First-principles data

Cu3AuIn4Te8 (P1) was studied in r2SCAN+rVV10, where its calculated density equals 6.35 g/cc, its energy relative to competing phases equals 13 meV atom⁻¹ and its cohesive energy (E_coh) equals 3.24 eV/atom.